First-principles data

compound & system & method & remark & base-10 logarithm of the first-order rate constant in s⁻¹ for reaction of the adsorbed reactant at 25 °C & base-10 logarithm of the first-order rate constant in s⁻¹ for reaction of the adsorbed reactant at 250 °C & base-10 logarithm of the first-order rate constant in s⁻¹ for reaction of the adsorbed reactant at 600 °C \\
\hline
(101) surface of α-cristobalite SiO2 with a single-silanol density of 4.9 nm⁻² & etch step (*O)3SiF + HCl(g) + H2O(g) → (*O)2SiClF + *OH + H2O(g) (HCl breaking the Si-O back bond, with H2O as the proton's relay), A_cell = 1.63 nm² & transition-state theory on r2SCAN+rVV10 & this method missed its lab check on barriers; a lower adsorbed state, with the proton already passed, may exist; the products lie above the transition state & -15.1 & -3.1 & 3.3 \\